Task: estimate the DFT (r2SCAN) result for Sr₂AgCu₂V₃O₁₂ (I4₁/a) (temperature: 300).
Answer: share of the heat-carrying phonons' scattering that is by four-phonon collisions at 300 K by the Boltzmann equation in r2SCAN 12.2 % and free path beyond which half of the heat is carried at 300 K by the Boltzmann equation in r2SCAN 7.1 nm

Q: What does DFT (r2SCAN) give for Cu₉Be₅AuSi₅S₂₀ (I4̄) (temperature: 300)?
A: The share of the heat-carrying phonons' scattering that is by four-phonon collisions at 300 K by the Boltzmann equation in r2SCAN is 11.2 % and the free path beyond which half of the heat is carried at 300 K by the Boltzmann equation in r2SCAN is 16.0 nm.

Task: estimate the r2SCAN+rVV10 result for K₃LiMg₂Ge₂O₈ (Pca2₁) (temperature: 300).
Answer: share of the heat-carrying phonons' scattering that is by four-phonon collisions at 300 K by the Boltzmann equation in r2SCAN 23.0 % and free path beyond which half of the heat is carried at 300 K by the Boltzmann equation in r2SCAN 20.3 nm

Task: estimate the DFT (r2SCAN) result for CaCuPt2O6 (Cmmm) (temperature: 300).
Answer: share of the heat-carrying phonons' scattering that is by four-phonon collisions at 300 K by the Boltzmann equation in r2SCAN 6.0 % and free path beyond which half of the heat is carried at 300 K by the Boltzmann equation in r2SCAN 128.8 nm